Calculated properties

Measurements on La2GaN3 (phase not stated) find a density of 6.97 g/cm³ (167 K, calculated from X-ray cell).
Task: estimate the r²SCAN result for La2GaN3 (C2/c).
Answer: crystallographic density D_x 6.92 g/cm3, formation energy ΔE_cp relative to the most competing phases -26 meV atom⁻¹ and energy of cohesion 5.44 eV per atom

Q: What does r²SCAN give for La6Co2Ag (Immm, orthorhombic)?
A: The crystallographic density D_x is 6.87 g/cm3, the formation energy ΔE_cp relative to the most competing phases is 27 meV atom⁻¹, the energy of cohesion is 4.07 eV per atom and the electronic DOS g(E_F) is 0.79 per eV per atom.

Experiment gives ZrNiSn (F-43m) a density of 7.81 g/cm³ (MgAgAs type, X-ray density, X-ray powder diffraction).
Task: estimate the r²SCAN+rVV10 result for half-Heusler zirconium nickel stannide.
Answer: crystallographic density D_x 7.88 g/cm3, formation energy ΔE_cp relative to the most competing phases -191 meV atom⁻¹ and energy of cohesion 5.56 eV per atom

Task: estimate the r²SCAN result for NdCoGe3 (I4mm).
Answer: crystallographic density D_x 7.72 g/cm3, formation energy ΔE_cp relative to the most competing phases -14 meV atom⁻¹ and electronic DOS g(E_F) 0.33 per eV per atom

Q: What does r²SCAN give for Sc2RhIn (P4/mmm, tetragonal)?
A: The crystallographic density D_x is 6.52 g/cm3, the formation energy ΔE_cp relative to the most competing phases is 30 meV atom⁻¹, the energy of cohesion is 4.76 eV per atom and the electronic DOS g(E_F) is 0.62 per eV per atom.

Task: estimate the r²SCAN+rVV10 result for TlNb12Te16 (Cm).
Answer: crystallographic density D_x 7.63 g/cm3, formation energy ΔE_cp relative to the most competing phases -1 meV atom⁻¹, energy of cohesion 4.82 eV per atom and electronic DOS g(E_F) 0.39 per eV per atom

Q: What does r²SCAN give for Na4Ge2Te5 (P-1)?
A: The crystallographic density D_x is 4.20 g/cm3, the formation energy ΔE_cp relative to the most competing phases is -20 meV atom⁻¹ and the energy of cohesion is 2.85 eV per atom.

Task: estimate the r²SCAN result for HfMoSb4 (Cm, monoclinic).
Answer: crystallographic density D_x 9.12 g/cm3, formation energy ΔE_cp relative to the most competing phases -5 meV atom⁻¹, energy of cohesion 3.93 eV per atom and electronic DOS g(E_F) 0.07 per eV per atom

As measured, NaMnAs (P4/nmm) has a density of 4.09 g/cm³ (Cu2Sb type, measured density).
Task: estimate the r²SCAN result for NaMnAs (P4/nmm, tetragonal).
Answer: crystallographic density D_x 4.14 g/cm3, formation energy ΔE_cp relative to the most competing phases -174 meV atom⁻¹ and energy of cohesion 3.08 eV per atom

Q: What does r²SCAN give for Rh2MnSb (I4/mmm, tetragonal)?
A: The crystallographic density D_x is 10.38 g/cm3, the formation energy ΔE_cp relative to the most competing phases is 29 meV atom⁻¹, the energy of cohesion is 4.66 eV per atom and the electronic DOS g(E_F) is 0.32 per eV per atom.

Task: estimate the r²SCAN result for Ag2MgSnTe4 (I-42m, tetragonal).
Answer: crystallographic density D_x 5.36 g/cm3, formation energy ΔE_cp relative to the most competing phases 8 meV atom⁻¹ and energy of cohesion 2.85 eV per atom

As measured, Ba3Al2N4 (Pnna) has a density of 5.457 g/cm³ (orthorhombic, single crystal, calculated from lattice parameters).
Task: estimate the r²SCAN result for Ba3Al2N4 (Pnna, orthorhombic).
Answer: crystallographic density D_x 5.44 g/cm3, formation energy ΔE_cp relative to the most competing phases -48 meV atom⁻¹ and energy of cohesion 4.73 eV per atom

Task: estimate the r²SCAN result for V13Cr3 (Amm2).
Answer: crystallographic density D_x 6.61 g/cm3, energy of cohesion 4.42 eV per atom and electronic DOS g(E_F) 1.39 per eV per atom

Q: What does r²SCAN give for Fe8PdGa7Te8O48 (C2, monoclinic)?
A: The crystallographic density D_x is 6.15 g/cm3, the formation energy ΔE_cp relative to the most competing phases is 77 meV atom⁻¹ and the energy of cohesion is 4.41 eV per atom.

Q: What does r²SCAN give for SrGeSe2 (Pmc21, orthorhombic)?
A: The crystallographic density D_x is 5.01 g/cm3, the formation energy ΔE_cp relative to the most competing phases is 50 meV atom⁻¹ and the energy of cohesion is 3.96 eV per atom.

Q: What does r²SCAN give for Cs2HfO3 (Cmc21, orthorhombic)?
A: The crystallographic density D_x is 5.28 g/cm3, the formation energy ΔE_cp relative to the most competing phases is 80 meV atom⁻¹ and the energy of cohesion is 5.32 eV per atom.